Simulation summary

r2SCAN+D3(BJ)-ATM gives intermetallic CaMg₅Ag₂ (space group No. 71) a computed energy band gap of 0.00 eV. HSE06 gives the (101̄1) surface of Sc₃Zr₂N₄ (scandium zirconium nitride) (space group No. 166) (film thickness 8.3 Å) a computed energy band gap of 0.00 eV. r2SCAN predicts that Ga substituting for Ge in BaNi3Ge2 (space group P63/mmc) (1 in 12) has a unit cell dimension a of 4.029 Å, a lattice constant c of 15.16 Å, a ⟨d⟩ from the doped site to its 4 NNs of 2.400 Å and a ΔV_atom/V_atom of 0.172 %. vdW-DF3-opt2 predicts that a thin (112̄0)-oriented layer of CaAuAs (calcium gold arsenide) (ca. 11 Å thick, in the ordered crystal's own setting) (remark: doubtful) has a vacuum work function of 4.07 eV.